r2SCAN run on Ti2Mn2FeSn (space group P-3m1) finished: energy of formation = -0.17 eV per atom